Computed values

SrAu2InGa intermetallic (I-4m2)
functional: DFT (r2SCAN)
elastic constant (C11): 85.8 GPa
elastic constant (C12): 54.0 GPa
elastic constant (C13): 66.1 GPa
elastic constant (C33): 99.1 GPa
elastic constant (C44): 25.6 GPa
elastic constant (C66): 19.6 GPa